Formula	Symmetry	Theory	Density [g/cm³]	Energy above competing phases [meV/atom]	Cohesive energy [eV/atom]
As1 Be2 Ge2 P3	C2	r2SCAN meta-GGA	3.81	4	3.86
double perovskite Ba2NiWO6	-	r²SCAN+rVV10	7.84	-40	6.18